Calculated properties

Calculations on strontium calcium silver antimonide (SrCaAg2Sb2) (P-3m1) with r2SCAN+rVV10 yield a number of electrons in occupied 4d states per Ag atom of 9.9, a centroid of the occupied Ag 4d PDOS (E_VBM = 0) of -5.65 eV, a number of electrons in occupied 5s states per Sb atom of 1.7, a centroid of the occupied Sb 5s PDOS (E_VBM = 0) of -10.05 eV, a number of electrons in occupied 5p states per Sb atom of 4.6 and a centroid of the occupied Sb 5p PDOS (E_VBM = 0) of -2.90 eV.